Computed values

Compound; Symmetry; System; Theory; Remark; Activation energy of diffusion with equilibrium vacancies (Ru-rich) [eV]; Activation energy of diffusion with equilibrium vacancies (Si-rich) [eV]
RuSi; Pm-3m; Na diffusing by the vacancy mechanism, substitutional on the Si site, paired with a Si vacancy, chemical potentials limited by the elemental phases or spontaneous vacancy formation, competing compounds neglected; PBEsol on r2SCAN geometries; "the same calculation in r2SCAN missed its lab check; may not be converged with the cell's size; diffusion in real samples may be far faster"; 2.64; 3.56